Calculated properties

HSE06 gives the (001) surface plane of tetragonal SrSeO4 (strontium selenate) (I4_1/a) (9.1 Å film) a mean distance to the nearest neighbour of 1.798 Å, a distance between the film's outermost nuclei of 7.943 Å and a shortest distance between two atoms of 1.635 Å.
PBEsol gives monoclinic FePd8Cu2 (C2/m) a density of states within about 0.4 eV of the Fermi level of 1.002 states/eV per atom, a spin polarisation near the Fermi level of -17.29 % and a largest spin moment on one atom of 3.348 μB.
r2SCAN+D3(BJ)-ATM predicts that orthorhombic Ba4Ti3O10 (Fmm2) has a calculated widest gap near the Fermi level of 2.674 eV and a calculated gap between filled and empty levels of 2.674 eV.
HISS gives rhombohedral Ba2PtCu(11-20) (R3m) (8.9 Å film) (remark: doubtful: it includes the strain energy of another functional's geometry) a surface energy of 0.52 J/m².